Simulation summary

Within DFT (PBE), wurtzite gallium mononitride (-1.5% (0001) biaxial strain) is found to have a reciprocal of the direction-averaged inverse hole effective mass of 0.430 m0, an E(ε) − E(0) of 6.882 meV/atom and an average in-plane normal stress (+ tensile, − compressive) of -6.373 GPa. In experiments on unstrained GaN (P63mc), the hole mass is 0.6 m_e (density-of-states).
Within DFT (PBEsol), scandium orthotantalate (P$\bar{4}$m2) (remark: doubtful) is found to have an electron effective mass of 0.64 m0.
Within DFT (PBEsol), Cl6 P1 Rb1 Sn2 (P4/mmm) is found to have an atomic volume of 30.1 A^3/atom.
Within rev-vdW-DF2, Cu2SnSiO4 (Cm) is found to have a mean distance d$_{avg}$ of the 2 nearest atoms from the Si site of 1.699 angstrom.
Within DFT (PBE), C1 Ni3 Zr3 (Fd$\bar{3}$m) is found to have a magnetic moment of 0.00 μB per atom.
Within rev-vdW-DF2, Ge2SbAsTe5 (P3m1) is found to have a lattice parameter a of 4.214 angstrom, a c of 16.82 angstrom, a mass density of 6.292 g/cm^3 and an average nearest-neighbour interatomic distance of 2.958 angstrom.
Within MACE-MPA-0 (machine-learned potential), BaSnO2S (P4/mmm) is found to have an atomic volume of 18.6 A^3/atom.
Fe2 Gd1 Si2 (I4/mmm) (at the lattice parameters of GdRu$_{2}$Si$_{2}$) was studied in r2SCAN+rVV10, where its calculated VBM–CBM gap equals 0.00 eV.